Simulation summary

| formula | system | theory | remark | result |
|---|---|---|---|---|
| a-InGaZnO4 (low density, 4.75 g/cc) | O atom (bonded to 1 In and 2 Zn; 2.97 Å from the defect) at an O vacancy holding one H (charge +1; as H on metal; the missing O was bonded to 1 Ga and 3 Zn; nearest metals Ga at 1.7 Å, Zn at 2.0 Å, Zn at 2.3 Å, Zn at 2.6 Å and Ga at 3.8 Å) | HSE06 on r²SCAN geometries | such values missed their lab check; a learned potential made the glass | ¹⁷O quadrupolar coupling constant C_Q 5.80 MHz |
| epitaxial V strained to the in-plane lattice of Au(100) | - | rev-vdW-DF2 | the same calculation in r2SCAN+rVV10 missed its lab check on wetting; the program warned about an electronic state | per-atom atomization energy of the first adsorbed monolayer, to free atoms and the bare substrate 4.39 eV |